Computed values

| formula | space group | system | functional | remark | result |
|---|---|---|---|---|---|
| TiN | Fm-3m | Si migration by the vacancy mechanism, on Ti's site, paired with a vacancy of Ti, rich limits set by the pure elements or spontaneous vacancies, ignoring other compounds | DFT (r2SCAN) | this method missed its lab check; diffusion in real samples may be far faster | activation energy of diffusion with equilibrium vacancies (Ti-rich) 5.54 eV; activation energy of diffusion with equilibrium vacancies (N-rich) 3.32 eV |
| tungsten disilicide (WSi2) | I4/mmm, no. 139 | vacancy-mediated cobalt diffusion, on W's site, paired with a vacancy of W, rich limits set by the pure elements or spontaneous vacancies, ignoring other compounds | RPBE on r2SCAN geometries | the same calculation in r2SCAN missed its lab check; may not be converged with the cell's size; an upper bound; diffusion in real samples may be far faster | activation energy of diffusion with equilibrium vacancies (W-rich) 8.77 eV; activation energy of diffusion with equilibrium vacancies (Si-rich) 7.86 eV |
| TaC | Fm-3m | Si migration by the vacancy mechanism, on Ta's site, paired with a vacancy of Ta, rich limits set by the pure elements or spontaneous vacancies, ignoring other compounds | optB86b-vdW on r2SCAN geometries | the same calculation in r2SCAN missed its lab check; a saddle isn't fully relaxed; diffusion in real samples may be far faster | activation energy of diffusion with equilibrium vacancies (Ta-rich) 7.45 eV; activation energy of diffusion with equilibrium vacancies (C-rich) 6.85 eV |
| molybdenum disilicide (MoSi2) | I4/mmm, no. 139 | vacancy-mediated zinc diffusion, on Si's site, paired with a vacancy of Si, rich limits set by the pure elements or spontaneous vacancies, ignoring other compounds | DFT (r2SCAN) | this method missed its lab check; may not be converged with the cell's size; diffusion in real samples may be far faster | activation energy of diffusion with equilibrium vacancies (Mo-rich) 2.69 eV; activation energy of diffusion with equilibrium vacancies (Si-rich) 3.40 eV |
| ruthenium aluminide (RuAl) | Pm-3m, no. 221 | vacancy-mediated tin diffusion, on Ru's site, paired with a vacancy of Ru, rich limits set by the pure elements or spontaneous vacancies, ignoring other compounds | RPBE on r2SCAN geometries | the same calculation in r2SCAN missed its lab check; may not be converged with the cell's size; an upper bound; diffusion in real samples may be far faster | activation energy of diffusion with equilibrium vacancies (Ru-rich) 3.66 eV; activation energy of diffusion with equilibrium vacancies (Al-rich) 2.40 eV |
| tantalum mononitride (TaN) | P-6m2, no. 187 | vacancy-mediated copper diffusion, on N's site, paired with a vacancy of N, rich limits set by the pure elements or spontaneous vacancies, ignoring other compounds | optB86b-vdW on r2SCAN geometries | the same calculation in r2SCAN missed its lab check; may not be converged with the cell's size; diffusion in real samples may be far faster | activation energy of diffusion with equilibrium vacancies (Ta-rich) 4.58 eV; activation energy of diffusion with equilibrium vacancies (N-rich) 7.25 eV |
| nickel monoaluminide (NiAl) | Pm-3m, no. 221 | vacancy-mediated manganese diffusion, on Ni's site, paired with a vacancy of Ni, rich limits set by the pure elements or spontaneous vacancies, ignoring other compounds | PBEsol on r2SCAN geometries | the same calculation in r2SCAN missed its lab check; an upper bound; diffusion in real samples may be far faster | activation energy of diffusion with equilibrium vacancies (Ni-rich) 3.76 eV; activation energy of diffusion with equilibrium vacancies (Al-rich) 2.64 eV |